orthorhombic Ta3CN2 (No. 44), +2% (001) biaxial strain
functional: DFT (PBEsol)
longest C–neighbour distance in the first coordination sphere: 2.187 Å
strain perpendicular to the (001) plane: -1.369 %